Computed values

orthorhombic Hf₃SnPb₂O₉ [Cmmm, No. 65], on the lattice of Pb2SnTi3O9 / PBEsol / median photon energy of the optical transitions: 6.206 eV
AgGaO2 [Pna21], +5.4% shear strain between [001] and [010] / r2SCAN / median photon energy of the optical transitions: 6.691 eV / E_strain: 2.717 meV atom⁻¹ / stress in shear: 1.184 GPa
cubic SrTiO3 [Pm-3m] / HSE06+BSE / median photon energy of the optical transitions: 5.878 eV
cubic As₄GeS₈ [F4̄3m, No. 216], at 4.5 GPa / HSE06+BSE / median photon energy of the optical transitions: 4.064 eV
orthorhombic CO₂ [Cmce, No. 64] / r2SCAN+D3(BJ) / median photon energy of the optical transitions: 9.941 eV
trigonal LiRbGeF₆ [P312, No. 149] / mBEEF / median photon energy of the optical transitions: 16.67 eV
orthorhombic HAlS₂ [Pmn2₁, No. 31] / rev-vdW-DF2 / median photon energy of the optical transitions: 6.646 eV
tetragonal Bi₄Ge₃O₁₂ [I4/mmm, No. 139], +1.5% uniaxial strain along [110] / r2SCAN+D3(BJ) / median photon energy of the optical transitions: 7.041 eV / E_strain: 1.764 meV atom⁻¹ / uniaxial stress (tension positive): 3.313 GPa
trigonal HfSn₃S₃Se₅ [P3m1, No. 156], +1% biaxial strain in the (0001) plane / rev-vdW-DF2 / median photon energy of the optical transitions: 3.699 eV / E_strain: 1.886 meV atom⁻¹ / average of the two in-plane principal stresses (tension taken as positive): 1.239 GPa
monoclinic Zn₂AgCu₃Si₂Te₈ [C2, No. 5] / r2SCAN / median photon energy of the optical transitions: 3.747 eV
tetragonal MgTe [P4₂/mnm, No. 136], +0.5% uniaxial strain along [100] / HSE06+BSE / median photon energy of the optical transitions: 4.386 eV
monoclinic AgLaCaSe₃ [P2₁/m, No. 11] / PBEsol / median photon energy of the optical transitions: 4.494 eV / hole effective mass mh* harmonically averaged over directions: 0.861 m0
HgMoF6 [R-3m] / rev-vdW-DF2 / median photon energy of the optical transitions: 0.945 eV
2H-WTe2 [P63/mmc] / LDA / median photon energy of the optical transitions: 3.298 eV
delafossite AlAgO₂ [R3̄m, No. 166], +0.75% uniaxial strain along [11-20] / HLE16 / median photon energy of the optical transitions: 6.645 eV
monoclinic TiSeS₄ [P2/m, No. 10], -2.4% biaxial strain in the (100) plane / r2SCAN / median photon energy of the optical transitions: 2.460 eV
post-perovskite MgGeO₃ [Cmcm, No. 63], -1% biaxial strain in the (100) plane / PBEsol / median photon energy of the optical transitions: 10.39 eV / E_strain: 2.905 meV atom⁻¹ / average of the two in-plane principal stresses (tension taken as positive): -4.772 GPa
orthorhombic ZnCu₂SiS₄, +1.5% uniaxial strain along [001] / mBJ / median photon energy of the optical transitions: 6.816 eV
tetragonal WV₂HfO₁₀ [P4, No. 75], at 10 GPa / mTASK / median photon energy of the optical transitions: 6.706 eV
monoclinic Cu₂BeGeS₄ [C2, No. 5] / PBEsol (remark: doubtful: it relaxed to a cell whose proportions differ from the given one's by over 8%) / median photon energy of the optical transitions: 4.696 eV
monoclinic ZnSnCu₂O₄ [P2/m, No. 10], at 16 GPa / PBEsol / median photon energy of the optical transitions: 5.030 eV
MgPb3S3Se [R3m], +3% biaxial strain in the (0001) plane / r2SCAN / median photon energy of the optical transitions: 3.582 eV / E_strain: 11.96 meV atom⁻¹ / average of the two in-plane principal stresses (tension taken as positive): 2.520 GPa
Ag2InGaGeO6 [C2] / mBEEF / median photon energy of the optical transitions: 7.914 eV
Rb2ZrClBr5 [I4mm] / PBEsol / median photon energy of the optical transitions: 7.282 eV
rhombohedral NbCuO₃ [R3̄, No. 148] / r2SCAN / median photon energy of the optical transitions: 2.647 eV
Ga2Al3P5 [Cm] / N12 / median photon energy of the optical transitions: 4.771 eV
monoclinic AlLaSe₂ [Cm, No. 8], at 6 GPa / evGW0@r2SCAN / median photon energy of the optical transitions: 5.004 eV
AuCl3 [P21/c], +1.5% shear strain between [001] and [010] / r2SCAN+D3(BJ) / median photon energy of the optical transitions: 4.518 eV / E_strain: 0.229 meV atom⁻¹ / stress in shear: 0.190 GPa
orthorhombic PbCsBr₃ [Pnma, No. 62] / r2SCAN / median photon energy of the optical transitions: 6.380 eV
monoclinic SnMgSi₂O₇ [C2, No. 5] / r2SCAN / median photon energy of the optical transitions: 12.33 eV
rhombohedral H₄GeNCl₃ [R3, No. 146] / Hartree-Fock / median photon energy of the optical transitions: 15.61 eV
trigonal GaAl₆ScN₈ [P3m1, No. 156] / MN15-L / median photon energy of the optical transitions: 8.878 eV